Computed values

When rhodium in cobalt at 700 K is calculated with DFT (r2SCAN), the free energy of grain boundary segregation is -0.364 eV, the E_seg at the most stable site is -0.681 eV and the excess volume per solute atom is 4.297 Å³.